Simulation summary

Task: estimate the DFT (r2SCAN) result for the recoil ejection of MgF2 from the surface of initially bare MgO(100), with O replaced by 2 F at 0.7 per nm² (kick along the outward normal to the group MgF2 as a whole with ligands that it shared with its neighbours, which has 4 Mg-O and 5 F-Mg bonds to the surface and whose Mg lies 1.41 Å below the highest atom, 1.41 nm² cell at 0 K) (remark: on a coarse k-mesh that may miss the band edges).
Answer: calculated band gap Eg of the slab prior to recoil 4.19 eV